First-principles data

CaAuAgIn(110) (No. 216) (film thickness 7.3 Å) was studied in r2SCAN+rVV10, where its calculated energy band gap equals 0.00 eV. A neutral missing Sc atom in ScPd5S (No. 123) (28 atoms per supercell) was studied in HSE, where its density of electronic states g(E) within roughly 0.4 eV on either side of the Fermi level equals 0.319 states/eV per atom. Within GGA-PBEsol, MnPt2Zn8(010) (No. 71) (film thickness 10.5 Å) (remark: not the ground state; doubtful) is found to have a spin polarization near the Fermi level of -17.49 %. Within rev-vdW-DF2, a thin (11-20)-oriented layer of LaAuAs (thickness ≈ 9 Å, indices referred to the ordered cell) is found to have a work function of 4.32 eV. Within DFT-LDA, a neutral Al vacancy (site 1 of 6) in GaAl6P2As5 (Imm2) (28-atom cell) is found to have a calculated energy of the lowest unoccupied state relative to the highest occupied state of 0.000 eV. Within WC, a Te-for-Mg substitution in MgC2 (No. 136) (substitution level 1/8) (remark: doubtful: it includes the strain energy of another functional's geometry) is found to have a substitution energy of 4.83 eV. A neutral missing Ni atom (3-fold site) in HfTi2Ni2Si3 (No. 6) (32 atoms per supercell) was studied in r²SCAN, where its density of electronic states g(E) within roughly 0.4 eV on either side of the Fermi level equals 0.751 states/eV per atom. Within HSE, FrICl2(10-10) (No. 166) (film thickness 10.9 Å) is found to have a calculated energy band gap of 3.45 eV. A Nb-for-Sc substitution in Sc2RuPd (No. 123) (substitution level 1/16) was studied in SevenNet-l3i5 (machine-learned potential), where its substitution energy equals 0.88 eV. A neutral Zr antisite on the Ti site (site 3 of 5) in Zr2Ti6Si7Ge (No. 8) (32 atoms per supercell) was studied in HSEsol, where its density of electronic states g(E) within roughly 0.4 eV on either side of the Fermi level equals 0.259 states/eV per atom. TbHg(110) (No. 221) (film thickness 10.4 Å) was studied in GGA-PBEsol, where its work function equals 3.39 eV. Within r²SCAN, Mg2Au4AgAl(11-20) (No. 166) (film thickness 11.4 Å) is found to have a surface energy σ of 0.92 J/m2. Within GGA-PBEsol, an Ag-for-Zn substitution (site 2 of 2) in CdHgZn2Te4 (No. 160) (substitution level 1/8) is found to have a substitution energy of 0.95 eV. Within MS-B86bl, MgZnHfO4 (No. 8) is found to have a V/N of 13.1 A^3/atom. SrLaAgSTe2(010) (No. 63) (film thickness 14.4 Å) was studied in HSE, where its surface energy σ equals 0.49 J/m2. ZrCu2Ga(10-10) (No. 194) (film thickness 10.8 Å) was studied in GGA-PBEsol, where its surface energy σ equals 2.29 J/m2.